Computed values

Nb7O12F9 (space group R3) | r2SCAN+rVV10 (remark: the magnetic order is undecided) | largest site-resolved magnetic moment: 0.16 μB | Js: 0.00 T | magnitude of the spin polarisation P at the Fermi energy: 0.00 % | magnetic energy difference ΔE = E_other − EFM (lowest-energy other order): -3 meV per magnetic atom
monoclinic MnFeO3 (space group C2/m) | r2SCAN+U | largest site-resolved magnetic moment: 3.63 μB | Js: 0.00 T | magnetic energy difference ΔE = E_other − EFM (lowest-energy other order): -194.5 meV per magnetic atom
zinc-blende MnTe | r2SCAN+rVV10 | largest site-resolved magnetic moment: 4.34 μB | Js: 0.00 T | magnetic energy difference ΔE = E_other − EFM (lowest-energy other order): -110 meV per magnetic atom [experimental value: MnTe (NiAs type, P63/mmc): ordered moment = 5 μB (for Mn)]
rhombohedral NaLa2Y (space group R-3m) | r²SCAN | largest site-resolved magnetic moment: 0.18 μB | Js: 0.00 T | magnitude of the spin polarisation P at the Fermi energy: 0.00 % | magnetic energy difference ΔE = E_other − EFM (lowest-energy other order): -48.5 meV per magnetic atom
tetragonal Na2BiNi2V3O12 (space group I41/acd) | r2SCAN+U (remark: the magnetic order is undecided) | largest site-resolved magnetic moment: 1.70 μB | Js: 0.00 T | magnetic energy difference ΔE = E_other − EFM (lowest-energy other order): -1 meV per magnetic atom
HfTaC (space group P3m1) | r²SCAN (remark: the magnetic order is undecided) | largest site-resolved magnetic moment: 0.06 μB | Js: 0.09 T | magnitude of the spin polarisation P at the Fermi energy: 26 %
monoclinic Sr2BiCdO6 (space group P21/c) | r²SCAN | largest site-resolved magnetic moment: 0.17 μB | Js: 0.08 T | magnitude of the spin polarisation P at the Fermi energy: 93 % | magnetic energy difference ΔE = E_other − EFM (lowest-energy other order): 21 meV per magnetic atom
NaMgMn2GeAs (space group P4mm) | r²SCAN | largest site-resolved magnetic moment: 3.79 μB | Js: 0.00 T | magnitude of the spin polarisation P at the Fermi energy: 0.00 % | magnetic energy difference ΔE = E_other − EFM (lowest-energy other order): -299 meV per magnetic atom
paramontroseite VO2 | r2SCAN+U | largest site-resolved magnetic moment: 0.88 μB | Js: 0.36 T | magnitude of the spin polarisation P at the Fermi energy: 100 % | magnetic energy difference ΔE = E_other − EFM (lowest-energy other order): 10 meV per magnetic atom
Bi6IrO12 (space group R-3) | r²SCAN | largest site-resolved magnetic moment: 1.01 μB | Js: 0.00 T | magnetic energy difference ΔE = E_other − EFM (lowest-energy other order): -83 meV per magnetic atom
cubic Ta2O3F3 (space group I213) | r²SCAN | largest site-resolved magnetic moment: 0.20 μB | Js: 0.09 T | magnitude of the spin polarisation P at the Fermi energy: 55 % | magnetic energy difference ΔE = E_other − EFM (lowest-energy other order): 9 meV per magnetic atom
cubic CuAl2S4 (space group Fd-3m) | r²SCAN (remark: the magnetic order is undecided) | largest site-resolved magnetic moment: 0.15 μB | Js: 0.00 T | magnitude of the spin polarisation P at the Fermi energy: 0.00 % | magnetic energy difference ΔE = E_other − EFM (lowest-energy other order): -1 meV per magnetic atom
rhombohedral MnW6O12 (space group R-3) | r2SCANh | largest site-resolved magnetic moment: 4.19 μB | Js: 0.00 T | magnetic energy difference ΔE = E_other − EFM (lowest-energy other order): -2 meV per magnetic atom
Cr2O3F (space group Pmn21) | r²SCAN (remark: the magnetic order is undecided) | largest site-resolved magnetic moment: 2.20 μB | Js: 0.98 T | magnetic energy difference ΔE = E_other − EFM (lowest-energy other order): 1 meV per magnetic atom
monoclinic TiSeI (space group P21/c) | r2SCAN+rVV10 (remark: the magnetic order is undecided) | largest site-resolved magnetic moment: 0.84 μB | Js: 0.14 T | magnitude of the spin polarisation P at the Fermi energy: 100 % | magnetic energy difference ΔE = E_other − EFM (lowest-energy other order): 1 meV per magnetic atom
tetragonal LiFeP (space group P4/nmm) | r²SCAN | largest site-resolved magnetic moment: 2.39 μB | Js: 0.00 T | magnitude of the spin polarisation P at the Fermi energy: 0.00 % | magnetic energy difference ΔE = E_other − EFM (lowest-energy other order): -165 meV per magnetic atom